{"formula": "Ru2Co3NiAl6", "sg": "Pmmm", "case": "neutral Al-on-Co antisite (site 1 of 2), 24-atom cell", "xc": "r²SCAN", "average displacement of first-nearest-neighbor atoms away from the defect site [Å]": 0.127, "largest host-atom relaxation distance [Å]": 0.138}
{"formula": "Bi3Y8SbTe4", "sg": "R-3m", "case": "neutral V_Te (site 1 of 2), 32-atom cell", "xc": "r²SCAN", "average displacement of first-nearest-neighbor atoms away from the defect site [Å]": -0.048, "largest host-atom relaxation distance [Å]": 0.063}
{"formula": "Pd3Te4", "sg": "C2/m", "case": "neutral V_Pd (8-fold site), 28-atom cell", "xc": "r²SCAN", "average displacement of first-nearest-neighbor atoms away from the defect site [Å]": -0.059, "largest host-atom relaxation distance [Å]": 0.138}
{"formula": "Ti3Nb2C5", "sg": "R-3m", "case": "neutral V_C (site 2 of 3), 40-atom cell", "xc": "r²SCAN", "average displacement of first-nearest-neighbor atoms away from the defect site [Å]": 0.062, "largest host-atom relaxation distance [Å]": 0.077}
{"formula": "Cd5HgTe6", "sg": "R3", "case": "neutral Te vacancy (site 4 of 4), 24-atom cell", "xc": "r²SCAN", "average displacement of first-nearest-neighbor atoms away from the defect site [Å]": -0.394, "largest host-atom relaxation distance [Å]": 0.862}
{"formula": "LiBaAlF6", "sg": "P312", "case": "neutral F vacancy, 27-atom cell", "xc": "r²SCAN", "average displacement of first-nearest-neighbor atoms away from the defect site [Å]": 0.070, "largest host-atom relaxation distance [Å]": 0.140}
{"formula": "Al4NP2As", "sg": "Pmm2", "case": "neutral V_P (site 1 of 2), 32-atom cell", "xc": "r²SCAN", "average displacement of first-nearest-neighbor atoms away from the defect site [Å]": -0.177, "largest host-atom relaxation distance [Å]": 0.438}
{"formula": "Al3AuPt2Zr3", "sg": "P31m", "case": "neutral Au_Zr, 54-atom cell", "xc": "r²SCAN", "average displacement of first-nearest-neighbor atoms away from the defect site [Å]": -0.021, "largest host-atom relaxation distance [Å]": 0.104}
{"formula": "discandium trisulfide", "sg": "R-3", "case": "neutral V_Sc (site 3 of 3), 30-atom cell", "xc": "r²SCAN", "average displacement of first-nearest-neighbor atoms away from the defect site [Å]": 0.172, "largest host-atom relaxation distance [Å]": 0.228}
{"formula": "Nb3As2P", "sg": "Imm2", "case": "neutral Nb vacancy (site 2 of 4), 36-atom cell", "xc": "r²SCAN", "average displacement of first-nearest-neighbor atoms away from the defect site [Å]": 0.000, "largest host-atom relaxation distance [Å]": 0.080}
{"formula": "Sn3In3Se8", "sg": "R-3m", "case": "neutral Sn_Se (next to 2 In and 2 Sn), 28-atom cell", "xc": "r²SCAN", "average displacement of first-nearest-neighbor atoms away from the defect site [Å]": 0.073, "largest host-atom relaxation distance [Å]": 1.159}
{"formula": "RbInMo2O8", "sg": "P-3m1", "case": "neutral O vacancy (3-fold site), 36-atom cell", "xc": "r²SCAN", "average displacement of first-nearest-neighbor atoms away from the defect site [Å]": -0.422, "largest host-atom relaxation distance [Å]": 0.850}
{"formula": "MgLa2YO", "sg": "P4/mmm", "case": "neutral Mg-on-La antisite, 30-atom cell", "xc": "r²SCAN", "average displacement of first-nearest-neighbor atoms away from the defect site [Å]": -0.070, "largest host-atom relaxation distance [Å]": 0.099}
{"formula": "Pb3MgS3Se", "sg": "R3m", "case": "neutral V_Pb (site 2 of 3), 32-atom cell", "xc": "r²SCAN", "average displacement of first-nearest-neighbor atoms away from the defect site [Å]": 0.059, "largest host-atom relaxation distance [Å]": 0.108}
{"formula": "Sn2CaSrTe4", "sg": "P2/m", "case": "neutral V_Te (next to 2 Ca, 3 Sn and 1 Sr), 32-atom cell", "xc": "r²SCAN", "average displacement of first-nearest-neighbor atoms away from the defect site [Å]": -0.089, "largest host-atom relaxation distance [Å]": 0.524}
{"formula": "Ba2SrCr2O8", "sg": "R3m", "case": "neutral O vacancy (site 4 of 4), 26-atom cell", "xc": "r²SCAN", "average displacement of first-nearest-neighbor atoms away from the defect site [Å]": 0.447, "largest host-atom relaxation distance [Å]": 0.456}
{"formula": "rubidium monouranate", "sg": "I4/mmm", "case": "neutral V_U, 35-atom cell", "xc": "GGA-PBEsol", "average displacement of first-nearest-neighbor atoms away from the defect site [Å]": 0.373, "largest host-atom relaxation distance [Å]": 0.466}
{"formula": "Ge3Sn2SiN8", "sg": "Pm", "case": "neutral Si-on-Ge antisite (site 1 of 3), 28-atom cell", "xc": "r²SCAN", "average displacement of first-nearest-neighbor atoms away from the defect site [Å]": -0.091, "largest host-atom relaxation distance [Å]": 0.133}
{"formula": "Ga7Pt4Sr3", "sg": "P-1", "case": "neutral V_Pt (5-fold site), 28-atom cell", "xc": "r²SCAN", "average displacement of first-nearest-neighbor atoms away from the defect site [Å]": 0.138, "largest host-atom relaxation distance [Å]": 0.562}
{"formula": "Fe2Rb4S5", "sg": "P-1", "case": "neutral V_Fe (site 2 of 2), 44-atom cell", "xc": "GGA-PBEsol", "remark": "not the ground state", "average displacement of first-nearest-neighbor atoms away from the defect site [Å]": -0.038, "largest host-atom relaxation distance [Å]": 1.105}
{"formula": "Pt4SSe4Te3", "sg": "Pm", "case": "neutral Pt_Se (site 1 of 4), 24-atom cell", "xc": "r2SCAN+rVV10", "average displacement of first-nearest-neighbor atoms away from the defect site [Å]": -0.070, "largest host-atom relaxation distance [Å]": 0.250}
{"formula": "CuBa2O2F2", "sg": "I4/mmm", "case": "neutral Ba_Cu, 35-atom cell", "xc": "r²SCAN", "average displacement of first-nearest-neighbor atoms away from the defect site [Å]": 0.235, "largest host-atom relaxation distance [Å]": 0.302}
{"formula": "La6CO5", "sg": "C2/m", "case": "neutral V_O (site 1 of 3), 36-atom cell", "xc": "r²SCAN", "average displacement of first-nearest-neighbor atoms away from the defect site [Å]": 0.070, "largest host-atom relaxation distance [Å]": 0.075}
{"formula": "GaY8Ge3Te4", "sg": "R-3m", "case": "neutral Ge_Te (site 1 of 2), 32-atom cell", "xc": "r²SCAN", "average displacement of first-nearest-neighbor atoms away from the defect site [Å]": -0.185, "largest host-atom relaxation distance [Å]": 0.188}
{"formula": "Pt2MgSrSi2", "sg": "P-3m1", "case": "neutral V_Si, 54-atom cell", "xc": "r²SCAN", "average displacement of first-nearest-neighbor atoms away from the defect site [Å]": 0.033, "largest host-atom relaxation distance [Å]": 0.208}
{"formula": "Pt7Nb", "sg": "C2/m", "case": "neutral Nb_Pt (next to 2 Nb and 10 Pt), 32-atom cell", "xc": "r²SCAN", "average displacement of first-nearest-neighbor atoms away from the defect site [Å]": -0.019, "largest host-atom relaxation distance [Å]": 0.141}
{"formula": "Al9Cu2Ag2Ni2", "sg": "P3m1", "case": "neutral V_Al (site 6 of 9), 45-atom cell", "xc": "r²SCAN", "average displacement of first-nearest-neighbor atoms away from the defect site [Å]": -0.068, "largest host-atom relaxation distance [Å]": 0.241}
{"formula": "YIn3", "sg": "C2/m", "case": "neutral Y vacancy (site 2 of 2), 36-atom cell", "xc": "r²SCAN", "average displacement of first-nearest-neighbor atoms away from the defect site [Å]": -0.126, "largest host-atom relaxation distance [Å]": 0.147}
{"formula": "TaNbP2", "sg": "Pc", "case": "neutral Ta-on-P antisite (site 2 of 2), 32-atom cell", "xc": "r²SCAN", "average displacement of first-nearest-neighbor atoms away from the defect site [Å]": 0.115, "largest host-atom relaxation distance [Å]": 0.294}
{"formula": "Sn5Pt5Nb4", "sg": "I-4", "case": "neutral Nb_Sn (4-fold site), 28-atom cell", "xc": "r²SCAN", "average displacement of first-nearest-neighbor atoms away from the defect site [Å]": -0.109, "largest host-atom relaxation distance [Å]": 0.157}
{"formula": "MnFe4CoNi2", "sg": "P2/m", "case": "neutral Co-on-Fe antisite (next to 4 Fe, 4 Mn and 4 Ni), 32-atom cell", "xc": "GGA-PBEsol", "remark": "doubtful", "average displacement of first-nearest-neighbor atoms away from the defect site [Å]": -0.005, "largest host-atom relaxation distance [Å]": 0.009}
{"formula": "Zn2Hg2STe3", "sg": "Cm", "case": "neutral V_Zn (next to 4 Te), 32-atom cell", "xc": "r²SCAN", "average displacement of first-nearest-neighbor atoms away from the defect site [Å]": -0.178, "largest host-atom relaxation distance [Å]": 0.419}